Simulation summary

Li₂CoSnO₄ (space group P2/m, monoclinic)
functional: r2SCAN
ΔEf: -1.80 eV atom⁻¹

NaTlSe₂ (space group P-6m2, hexagonal)
functional: PBEsol
ΔEf: -0.52 eV atom⁻¹

Sr₂InO₃Cl (space group P4/nmm, tetragonal)
functional: r2SCAN+D3(BJ)
ΔEf: -2.64 eV atom⁻¹

CdAgPt₂In₂ (space group P-4m2, tetragonal)
functional: optB88-vdW
ΔEf: -0.25 eV atom⁻¹